PbCdSTe (No. 8); DFT (PBEsol); mean distance from the Cd site to its first shell of neighbours: 2.865 Å
PbCd3Se2Te2 (No. 8); DFT (PBEsol); mean distance from the Cd site to its first shell of neighbours: 2.912 Å